At the optB88-vdW//rev-vdW-DF2 level, the surface reaction OC(O)CCO_ads → CC(O)O_ads + CO_ads over Ir(100) (remark: not checked against measurements) shows an energy change of the surface reaction, each species adsorbed on its own of -0.89 eV.